zinc-blende gallium arsenide (No. 216), point defect W_i, charge +1, spin 1/2, about C3v symmetry, nucleus: As with 4 Ga at 2.46 to 2.50 Å and 1 W at 2.89 Å, 2.89 Å from the atom with the most spin, mean of 3 alike
functional: PBEsol on HSE06 geometries
quadrupole coupling eQVzz/h of ⁷⁵As: 66.7 MHz
net spin on the atom (in its Voronoi cell): 0.004 electrons